Calculated properties

Crystal & Space group & System & Functional & Remark & Result \\
\hline
Ba2Au5Ga & I4mm & (100) surface, 13.0 Å film & DFT-r2SCAN & doubtful: the cells may differ in a second way, such as a distortion that only some of them made, so their differences needn't come from the stated change & DOS near EF (about ±0.2 eV) 0.394 states/eV per atom \\
PdAl2(110) & Fm-3m & 6.2-Å-thick slab & DFT-r2SCAN & - & mean nearest-neighbour distance 2.509 Å; film thickness measured between the outermost atomic centers 4.115 Å; separation of the closest pair of atoms 2.498 Å \\
MoCu5(110) & P4/mmm & 5.4-Å-thick slab & DFT-HSE06 & doubtful & DOS near EF (about ±0.2 eV) 0.479 states/eV per atom \\
Pb5Se4Te(100) & Immm & 8.7-Å-thick slab & DFT-r2SCAN & - & surface energy γ 0.29 J m⁻² \\